Computed values

r2SCAN meta-GGA run on cuprite Cu2O, (221) surface finished: surface energy = 1.00 J/m2
r2SCAN meta-GGA run on AgZnIn4 in I422, (211) surface finished: surface energy = 0.54 J/m2
r2SCAN meta-GGA run on RuTeSe in P213, (110) surface finished: surface energy = 1.19 J/m2
r²SCAN+rVV10 run on As4S5 in P21/m, (101) surface finished: surface energy = 0.21 J/m2
r2SCAN meta-GGA run on HfZrNbAl in Amm2, (100) surface finished: surface energy = 1.99 J/m2
r2SCAN meta-GGA run on Sc2Tc3Ru in P63/mmc, (21-30) surface finished: surface energy = 2.39 J/m2
r2SCAN meta-GGA run on Lu2PtB3C3Bi in R3, (0001) surface finished: surface energy = 1.37 J/m2
r2SCAN meta-GGA run on Co3Ge3Si4 in Im-3m, (110) surface, no spin finished: surface energy = 1.23 J/m2
r2SCAN meta-GGA run on Ba2PbTiO6 in Pmc2_1, (100) surface finished: surface energy = 0.92 J/m2
r2SCAN meta-GGA run on ZrRhBi in F-43m, (100) surface finished: surface energy = 1.53 J/m2
r2SCAN meta-GGA run on ZnMoO4 in I-4, (100) surface finished: surface energy = 0.34 J/m2
r²SCAN+rVV10 run on Na2SbBr5 in P-1, (012) surface finished: surface energy = 0.18 J/m2
r2SCAN meta-GGA run on MgSnP2 in P-4m2, (100) surface finished: surface energy = 0.83 J/m2
r2SCAN meta-GGA run on BeSiP2 in C222, (031) surface finished: surface energy = 1.32 J/m2
r2SCAN meta-GGA run on Lu2Sc2SiBiTe2 in C2/m, (31-1) surface finished: surface energy = 0.57 J/m2
r2SCAN meta-GGA run on MgCuSb in I-4c2, (001) surface (remark: may be polar) finished: surface energy = 0.64 J/m2
r2SCAN meta-GGA run on SrZrN2 in R-3m, (10-14) surface finished: surface energy = 0.78 J/m2
r²SCAN+rVV10 run on In4AlN5 in Cmc21, (100) surface finished: surface energy = 1.88 J/m2
r2SCAN meta-GGA run on PbLaBi3Nb2O11Te in P2_1/m, (114) surface finished: surface energy = 0.72 J/m2
r2SCAN meta-GGA run on Cu6Zn6Al in Fmm2, (111) surface finished: surface energy = 1.39 J/m2
r2SCAN meta-GGA run on KNbTe2 in P6_3/mmc, (10-13) surface (remark: may be polar) finished: surface energy = 0.35 J/m2
r2SCAN meta-GGA run on Ca3PtP2 in Pnma, (201) surface (remark: may be polar) finished: surface energy = 0.87 J/m2
r²SCAN+rVV10 run on BP in P6_3mc, (10-10) surface finished: surface energy = 2.26 J/m2
r2SCAN meta-GGA run on LuHf3Be4Ge3Si in P-6m2, (20-21) surface finished: surface energy = 1.77 J/m2
r²SCAN+rVV10 run on Cd5Si2As6 in P212121, (110) surface (remark: perhaps lowered by a distortion) finished: surface energy = 0.46 J/m2
r2SCAN meta-GGA run on ordered Mg0.5Cd0.5Se0.25S0.75 in R3m, (11-23) surface (remark: may be polar) finished: surface energy = 0.64 J/m2
r²SCAN+rVV10 run on Li8Cu3HgGe4 in P-43m, (111) surface, alt. termination finished: surface energy = 0.96 J/m2
r2SCAN meta-GGA run on Ti2Ni-type Hf2Ni, (100) surface, treated as non-magnetic finished: surface energy = 2.11 J/m2
r2SCAN meta-GGA run on Li2CdSiTe4 in I-4, (100) surface finished: surface energy = 0.32 J/m2
r2SCAN meta-GGA run on Hf2IrAl3 in R-3m, (01-12) surface finished: surface energy = 2.14 J/m2
r²SCAN+rVV10 run on YTe2 in P4/nmm, (110) surface finished: surface energy = 0.51 J/m2
r²SCAN+rVV10 run on Ga2GeTe in I-42d, (110) surface finished: surface energy = 0.72 J/m2